First-principles data

formula  space group  case  functional  remark  isotropic ¹¹B hyperfine coupling constant [MHz]  axial part b of the boron-11 hyperfine tensor (where A∥ = a + 2b) [MHz]
BN  F-43m  Mg on B's site next to a vacancy of N, charge +1, spin 1/2, about C3v symmetry, nucleus: B with 4 N at 1.55 to 1.57 Å, 2.56 Å from the atom with the most spin, mean of 3 alike  HSE06  in a test radical the isotropic part was over 25% off the all-electron value  2.36  0.73